{"compound": "amorphous 2:3:1 indium-gallium-zinc oxide", "system": "O atom (neighbours Ga at 1.95 Å (which has 5 O), In at 2.17 Å (4 O), In at 2.26 Å (5 O), In at 2.34 Å (6 O); 2.74 Å from the defect) at an O vacancy holding one H (charge 0; as H on metal; the missing O was bonded to 2 In and 2 Ga; nearest metals Ga at 2.0 Å, In at 2.1 Å, Ga at 2.2 Å, In at 2.2 Å and Zn at 3.4 Å)", "method": "DFT-r2SCAN", "remark": "a learned potential made the glass; it may ionize in a larger cell; this form is never the stable one in HSE06", "s-orbital spin population in the atom's PAW sphere [electrons]": 0.007, "on-site p spin magnetisation within the PAW radius [electrons]": 0.053}
{"compound": "Ge at the Σ5 (001) twist GB in fcc Rh", "system": "solute concentration at the boundary of 1 atom/0.72 nm²", "method": "RPBE", "remark": "only its sign in r2SCAN was checked against measurements", "ΔW_sep per solute atom (Rice-Wang), as-cleaved solute site, negative for embrittlement [eV]": -0.37}
{"compound": "CuAu-I ordered InGaAs2", "space_group": "P-4m2", "system": "Zn on Ga's site next to a vacancy of As, an ordered alloy, in its lowest form at each charge", "method": "DFT-r2SCAN", "remark": "not checked against measurements", "relaxation volume ΔV_rel of the +2 charge state, Fermi energy at the valence band edge [Å³]": 22.8, "relaxation volume for q = +2, EF at the CBM [Å³]": 53.5, "formation energy shift per percent of tensile biaxial (001) strain, q = +2, at EF = EV [meV/%]": -167, "formation energy change per unit tensile strain under uniaxial stress along [100] (tetragonal axes), lowest value over orientations, q = +2, EF at the valence band maximum [meV/%]": -111, "upper limit over orientations of the formation energy vs. tensile strain slope, [100] uniaxial stress in the tetragonal setting, charge +2, Fermi energy at the valence band edge [meV/%]": -53}
{"compound": "vitreous Si2N2O", "system": "reaction Si-N + HCl → Si-Cl + H-N of one molecule with one Si-N bond, cleavage of one typical 1.76 Å bond between the attacked Si (bonded to 1 O, 3 N) and N (bonded to 3 Si, at 134° and 139° to the cleaved bond)", "method": "r²SCAN on r²SCAN+rVV10 geometries", "remark": "the same calculation in r2SCAN+rVV10 missed its lab check on reaction energies; a learned potential made the glass", "reaction energy ΔE referenced to the isolated molecule and the bare glass, negative if favorable [eV]": 1.71}
{"compound": "the reaction (CH3)3CNH2* → CH3C(CH2)(CH3)NH2* + H* on Ru(0001) precovered with 4.9 C2H5 per nm²", "system": "1.02 nm² cell", "method": "rev-vdW-DF2", "remark": "this method missed its lab check on clean surfaces' barriers; the layer has a lower arrangement that the search missed; the layer rearranges into a higher form than its reference, and a lower one may exist; the search may have missed a lower arrangement of the layer", "transition-state destabilization relative to the clean surface, both energies referenced to the gas (positive = less stable) [eV]": 1.07}
{"compound": "HfB2", "space_group": "P6/mmm", "system": "Nb migration by the vacancy mechanism, on Hf's site, paired with a vacancy of Hf", "method": "DFT-r2SCAN", "remark": "not checked against measurements; activation energies built on it missed their lab check", "migration barrier within the (001) plane [eV]": 7.05, "upper-bound activation energy for migration in three dimensions [eV]": 9.05, "maximum saddle-point energy of the dopant-moving jumps, with the lowest dopant–vacancy pair as zero [eV]": 7.05}
{"compound": "amorphous-phase In2O3", "system": "O atom (neighbours In at 2.05 Å (which has 6 O), In at 2.13 Å (6 O), In at 2.14 Å (6 O)), quenched, defect-free, sample ID 6, 1 eV broadening applied, energy calibrant: measured ZnO peak", "method": "r²SCAN with half a core hole", "remark": "not checked against measurements; a learned potential made the glass", "oxygen K-edge photoabsorption cross section at peak 1 of 3 [Mb]": 0.86, "absolute height of the 2nd of 3 peaks in the oxygen K-edge absorption spectrum [Mb]": 1.01, "maximum cross-section of the 3rd of 3 peaks in the O K-edge absorption spectrum [Mb]": 0.98}
{"compound": "SiO2(101) (α-cristobalite, 4.9 single silanols/nm²)", "system": "band of the bend of OH bonded to Si (mixed with the motion of the slab's own bonds; Si-O stretch of OH bonded to Si; the lower in wavenumber of 2 such; 2 modes per cell) at the reacting site after the step O-H* + HfCl4 → O-HfCl3* + HCl, simulation cell of 1.6 nm²", "method": "DFT-PBEsol", "remark": "not checked against measurements; the product may have lower forms; less sure, as it couples to atoms that were held", "IR intensity per cell from the dynamic dipole normal to the surface [km/mol]": 110}
{"compound": "initially bare anatase TiO2(001), after replacing 5.5 O per nm² by 2 F each", "system": "reaction O(surface) + F2(g) → 2 F(surface) + 1/2 O2(g), 1.28 nm² cell", "method": "rev-vdW-DF2//r²SCAN+rVV10", "remark": "not checked against measurements; the starting surface has a lower form", "average reaction energy from zero to this coverage [eV]": -4.79}
{"compound": "HfO2", "space_group": "#29", "system": "Mg_{Hf}-H_{i} associate, charge -1, C1 symmetry, local vibrational mode: the highest of 2, mainly a stretch of O-H", "method": "HSE06 at r²SCAN's lattice", "harmonic vibrational frequency [cm-1]": 3715}
{"compound": "Cu solute at the Σ5(310)[001] STGB in bcc W", "system": "solute concentration at the boundary of 1 atom/0.79 nm²", "method": "RPBE", "remark": "only its sign in r2SCAN was checked against measurements", "Rice-Wang ΔW_sep per solute, most favorable free-surface site on either side of the fracture (< 0 embrittling) [eV]": -1.49}
{"compound": "wurtzite AlN", "system": "B_{Al}-Y_{Al} associate, charge -1, Cs symmetry, local vibrational mode: the highest of 3, mainly a stretch of N-B", "method": "RPBE at r²SCAN's lattice", "harmonic vibrational frequency [cm-1]": 979}
{"compound": "diamond (C)", "system": "Mg_{C}-O_{C} associate, charge +1, spin 3/2, about Cs symmetry, nucleus: C with 3 C at 1.50 to 1.51 Å and 1 Mg at 2.04 Å, 4.27 Å from the atom with the most spin", "method": "DD-PBE0 on HSE06 geometries", "remark": "the ground state is unsure", "A_iso(¹³C) [MHz]": 34.9, "anisotropic ¹³C HFC A_aniso (A∥ = A_iso + 2A_aniso) [MHz]": 14.0, "net unpaired spin inside the atomic Voronoi polyhedron [electrons]": 0.366}
{"compound": "uncovered (111) face of platinum", "system": "N atom (bonded to 2 C, and to Pt of the surface) of intact adsorbed pyridine, areal coverage of 0.94 per square nanometer", "method": "r²SCAN ΔSCF on r²SCAN+rVV10 geometries", "remark": "not checked against measurements", "core-level N 1s binding-energy shift (relative to N bonded to 2 C in gaseous pyridine, after adding the adsorbate-free surface's work function) [eV]": -0.91, "initial-state part of the N 1s shift (relative to N bonded to 2 C in gaseous pyridine, after adding the adsorbate-free surface's work function) [eV]": 2.48, "final-state (screening) part of the N 1s shift (relative to N bonded to 2 C in gaseous pyridine, after adding the adsorbate-free surface's work function) [eV]": -3.39}
{"compound": "wurtzite BeO", "space_group": "#186", "system": "point defect Li_{i}, charge state +1", "method": "r²SCAN + T-matrix", "remark": "not checked against measurements; the defect's scattering is probably a little low; a charged defect's resonance can depend on the cell's size", "lowest frequency of resonant phonon scattering, identified from phase shifts, sharp or broad [THz]": 13}
{"compound": "the gas-phase protolysis NbH3Cp2 + CH3OH → NbH2(CH3O)Cp2 + H2", "method": "r²SCAN-D4//ωB97X-D3(BJ)", "remark": "the same calculation in ωB97M-V missed its lab check on transition metals' reaction enthalpies", "enthalpy change of the reaction at 298 K [kJ/mol]": -16.8}
{"compound": "uncovered (111) face of iridium", "system": "band of the C-C stretch of CH bonded to two C and Co (mixed with the bend of CH bonded to two C and Co; the higher in wavenumber of 2 such; 2 modes per cell) at the reacting site after the step CoCp(CO)2 → Co(C5H5)(CO)* + CO*, simulation cell of 1.0 nm²", "method": "r²SCAN+rVV10", "remark": "not checked against measurements; the product may have lower forms", "IR intensity per cell from the dynamic dipole normal to the surface [km/mol]": 0.3}
{"compound": "Mo(110)/w-Al0.67Sc0.33N(0001)/Mo(110) capacitor in short circuit", "system": "8 cation planes thick, ordered alloy with zigzag chains of the rarer cation, bcc Mo strained to fit the film, abrupt single-domain model, with Sc in place of all the outermost cations at its top interface, polarized away from the top interface", "method": "TASK on r²SCAN+rVV10 geometries", "remark": "not checked against measurements; carriers spilled into the film in r2SCAN+rVV10, so barriers and fields reflect a pinned band edge, not the interface", "out-of-plane electric field in the film (negative when opposite to the polarization) [MV/cm]": 13.4}
{"compound": "α-Al2O3", "space_group": "R-3c", "system": "Mo on Al's site, net spin 1 μB at charge -2 and 0 μB at charge -3", "method": "DFT-r2SCAN", "remark": "one charge would lose its carrier to a band; such values missed their lab check", "lattice relaxation energy in charge state -2, starting from the relaxed structure of charge state -3 [eV]": 1.08, "electron–phonon coupling strength (Huang–Rhys factor) in charge state -2, from the geometry of charge state -3": 14, "effective phonon frequency ħΩ for charge state -2 in the -2/-3 configuration coordinate diagram [meV]": 69, "lattice relaxation energy in charge state -3, starting from the relaxed structure of charge state -2 [eV]": 1.04, "electron–phonon coupling strength (Huang–Rhys factor) in charge state -3, from the geometry of charge state -2": 13, "effective phonon frequency ħΩ for charge state -3 in the -2/-3 configuration coordinate diagram [meV]": 67}
{"compound": "amorphous In-Ga-Zn oxide (In:Ga:Zn = 10:1:1)", "system": "O atom (bonded to 3 In at 2.05 to 2.11 Å), defect-free, quenched sample 5", "method": "LAK on r²SCAN geometries", "remark": "such values missed their lab check; a learned potential made the glass", "¹⁷O C_Q [MHz]": 4.25}
{"compound": "reaction Ti(N(CH3)2)2Cl2* → Ti(N(CH3)2)Cl2* + N(CH3)2* on Si/Ti-terminated C54-TiSi2(131) (axes a < b < c)", "method": "harmonic transition-state theory on r²SCAN+rVV10//rev-vdW-DF2", "remark": "the same calculation in rev-vdW-DF2 missed its lab check on barriers; it probably has a faster way to split", "log10(k1/s⁻¹), forward step, T = 200 °C": 7.7, "log10(k1/s⁻¹), forward step, T = 300 °C": 8.6, "log10(k1/s⁻¹), forward step, T = 400 °C": 9.2, "lg(k_rev/s⁻¹) at 300 °C, site-normalised, unit coverages": -1.3, "log10 of the reactive uptake coefficient per gas-surface collision at T = 300 °C": 0.0}
{"compound": "monoclinic ZrO2", "space_group": "P21/c", "system": "Ga on Zr's site next to Ta on Zr's site, charge +1, spin 1/2, about C1 symmetry, nucleus: O with 3 Zr at 2.04 to 2.19 Å, 2.74 Å from the atom with the most spin", "method": "r²SCAN on HSE06 geometries", "remark": "a lower, rearranged state exists; in a test radical the isotropic part was over 25% off the all-electron value", "Fermi contact hyperfine coupling a_iso of ¹⁷O [MHz]": -13.2, "¹⁷O dipolar hyperfine coupling T (A∥ = a_iso + 2T) [MHz]": -11.2}
{"compound": "bare Cu(111)", "system": "band of the S-C stretch of CH2 bonded to C and S (one mode per cell) at the reacting site after the step EtSH → SEt* + H* (EtSH dissociates at a bond to H), 0.9 nm² cell", "method": "rev-vdW-DF2", "remark": "not checked against measurements; the product may have lower forms", "IR intensity per cell from the dynamic dipole normal to the surface [km/mol]": 0.5}
{"compound": "the Si vacancy on Si-terminated C40 NbSi2(10-11)", "system": "top atoms shifted to the lowest form found in the cut's own cell", "method": "RPBE + transition-state theory with r²SCAN vibrations", "remark": "the same calculation in r2SCAN missed its lab check on pure metals' adatoms; its lowest form is 2 × Si vacancy plus Si adatom; a lower path may exist; this form of the face wouldn't be stable in equilibrium", "lg D_defect (D in cm²/s, 300 °C, ⊥ [010])": -9.6, "decimal logarithm of the thickness-weighted surface mass diffusivity δD in cm³/s at 100 °C, across [010], in the stoichiometric crystal": -27.8, "decimal logarithm of the thickness-weighted surface mass diffusivity δD in cm³/s at 300 °C, across [010], in the stoichiometric crystal": -21.2, "decimal logarithm of the thickness-weighted surface mass diffusivity δD in cm³/s at 400 °C, across [010], in the stoichiometric crystal": -19.4}
{"compound": "hexafluorobutadiene on a clean Pd(111) surface", "system": "associative (non-dissociative) adsorption at 0.95 nm⁻²", "method": "r²SCAN+rVV10", "surface deformation energy [eV]": 0.09, "ΔE_def of the adsorbate [eV]": 5.59, "interaction energy of the strained adsorbate and surface in the distortion/interaction analysis [eV]": -8.45, "change in nonlocal dispersion energy on adsorption [eV]": -0.70}
{"compound": "adsorbate-free GaAs(110) at an in-plane lattice strain of −3.0%", "system": "neutral Sb atom on As's site, surface supercell of 1.27 nm²", "method": "r²SCAN+rVV10", "average bond length between Sb in the outermost atomic layer and its host neighbors [Å]": 2.60, "mean Sb–host bond length with Sb one atomic layer below the topmost layer [Å]": 2.57, "average Sb–host bond length for Sb in the third atomic layer [Å]": 2.57, "d̄_Sb-host, fourth atomic layer [Å]": 2.54, "average Sb–host bond length for Sb in the sixth atomic layer [Å]": 2.54}
{"compound": "initially bare monoclinic WO3(001), after adsorbing 1.8 HF per nm²", "system": "1.08 nm² cell", "method": "r²SCAN+rVV10", "mean Bader charge of added F bonded to 1 W [e]": -0.63, "average F–W bond length of added F bonded to 1 W [Å]": 1.875}
{"compound": "a Ga vacancy near the interface of SiO2 on the polar faces of GaN", "system": "5.9 Å into the GaN from interface 1, the Ga face, (0001), of GaN against SiO2, at a site bonded to 4 N", "method": "DFT-r2SCAN", "remark": "one site in one model; a broken-symmetry spin state; the same calculation in HSE06 missed its lab check", "effective correlation energy U_eff at charge state 0 [eV]": 0.80}
{"compound": "monoclinic As2Se3", "system": "point defect Be_{As}, Wyckoff position 4e, coordinated by 3 Se at 2.42 Å on average", "method": "r²SCAN+rVV10 with HSE06 band edges", "remark": "a charge may not be stable; such peaks were too low in GaN; this method missed its lab check on levels", "peak photon energy emitted if electron capture by the 0 charge state is radiative [eV]": 1.29}
{"compound": "amorphous-phase Ga2O3", "system": "Ga atom (bonded to 5 O at 1.78 to 2.31 Å), quenched structure 5, no defects", "method": "LAK on r²SCAN geometries", "remark": "such values missed their lab check; a learned potential made the glass", "⁷¹Ga C_Q [MHz]": -28.0}
{"compound": "amorphous In-Ga oxide (In:Ga = 3:1)", "system": "In atom (bonded to 5 O; 3.45 Å from the defect) (the lower in coupling of 2 such) at an O vacancy with one H 3.7 Å away (charge -1; as H on metal; the missing O was bonded to 2 In and 1 Ga; the metals nearest to the vacant site are In at 2.0 Å, In at 2.0 Å, In at 3.4 Å, In at 3.4 Å and In at 3.5 Å)", "method": "DFT-r2SCAN", "remark": "such values missed their lab check, which had only other elements; a learned potential made the glass; metals trap two of the electrons, and in HSE06 such forms are almost never as stable as charge +1; the sign means little, as η is near 1", "C_Q(¹¹⁵In) [MHz]": -190, "electric field gradient asymmetry parameter": 0.98}
{"compound": "InGaZnO4", "space_group": "P2/m", "system": "W on Ga's site, Ga and Zn ordered in rows, charge +2, spin 1/2, about Cs symmetry, nucleus: In with 6 O at 2.12 to 2.29 Å, 3.69 Å from the atom with the most spin, mean of 2 alike", "method": "PBEsol on HSE06 geometries", "remark": "sensitive to the k-mesh; the isotropic part lacks core polarization", "¹¹⁵In isotropic hyperfine constant [MHz]": 149, "b(¹¹⁵In) (A∥ = a + 2b) [MHz]": 1.76}